Simulation summary

GaV4S8 (F-43m) by r2SCAN0 -> net magnetization 0.54 μB per atom [expt.: saturation moment per atom 0.062 μB]
FeB-type MnB (Pnma) by r2SCAN+rVV10 -> net magnetization 1.04 μB per atom [expt.: saturation moment per atom 0.96 μB (extrapolated to 0 K)]
Sn3Y5 (P6_3/mcm) by BEEF-vdW -> net magnetization 0.00 μB per atom
molybdenum sesquisulfide (P2_1/m) by r2SCAN+D3 -> net magnetization 0.03 μB per atom
α-titanium(III) oxide by r2SCAN0 (remark: in its own antiferromagnetic order) -> net magnetization 0.00 μB per atom
CdCl2-type cobalt(II) chloride (R-3m) by optB86b-vdW (remark: in its own antiferromagnetic order) -> net magnetization 0.00 μB per atom
L12 Pd3Fe by RPBE -> net magnetization 1.08 μB per atom [expt.: saturation moment per atom 1.09 μB (Cu3Au type, 0 K, ordered state)]
chromium germanium carbide MAX phase by vdW-DF3-opt2 (remark: in its own antiferromagnetic order) -> net magnetization 0.00 μB per atom
Cr5Ge3 (I4/mcm) by SCAN (remark: in its own antiferromagnetic order) -> net magnetization 0.00 μB per atom
Cr2Ca3Si3O12 garnet by r2SCAN+U (remark: in its own antiferromagnetic order) -> net magnetization 0.00 μB per atom
β-AuTi3 by r2SCAN+D4 (remark: in its own antiferromagnetic order) -> net magnetization 0.00 μB per atom
T′-phase neodymium cuprate by vdW-DF2 (remark: 4f moments left out) -> net magnetization 0.02 μB per atom
Heusler SnVFe2 by AM05 (remark: in its own antiferromagnetic order) -> net magnetization 0.00 μB per atom
dicalcium cuprate (Immm) by RPBE (remark: in its own antiferromagnetic order) -> net magnetization 0.00 μB per atom
vanadium(III) oxychloride (Pmmn) by revPBE+D3 (remark: in its own antiferromagnetic order) -> net magnetization 0.00 μB per atom
FeBiBa2S5 (Pnma) by GGA-PBEsol (remark: in its own antiferromagnetic order) -> net magnetization 0.00 μB per atom
B2 RuAl (Pm-3m) by HSE06+D3 -> net magnetization 0.09 μB per atom
chromium(II) orthosilicate (Fddd) by MS2 (remark: in its own antiferromagnetic order) -> net magnetization 0.00 μB per atom
C40 tantalum disilicide (P6_422) by AM05 -> net magnetization 0.00 μB per atom
RuO2 (Pa-3) by rev-vdW-DF2 -> net magnetization 0.00 μB per atom
1T-NiTe2 (P-3m1) by HSEsol -> net magnetization 0.12 μB per atom
ZnEu2BaO5 (Pnma) by HSE (remark: in its own antiferromagnetic order) -> net magnetization 0.00 μB per atom
pyrite-type MnTe2 (Pa-3) by r2SCAN0 (remark: in its own antiferromagnetic order) -> net magnetization 0.00 μB per atom
GaTi2 (P6_3/mmc) by GGA-PBE -> net magnetization 0.00 μB per atom